DFT results

[r2SCAN meta-GGA] a-InGaZnO₄ obtained at a quenching rate of 270 K ps⁻¹, O atom (bonded to 1 In and 2 Ga; 2.65 Å from the defect) at an O vacancy holding one H (charge +1; as H on metal; the missing O was bonded to 1 In, 1 Ga and 1 Zn; nearest metals Ga at 2.0 Å, In at 2.1 Å, Zn at 2.7 Å, In at 3.1 Å and Ga at 3.4 Å) (remark: not checked against measurements; a learned potential made the glass; without the cell's charged background, about 0.2 eV higher per unit of positive charge; with the core hole its sign may differ): O 1s binding energy shift in the initial-state approximation, relative to the O mean in the pristine film = 0.03 eV, defect-induced initial-state shift in the O 1s binding energy of the same atom = 0.11 eV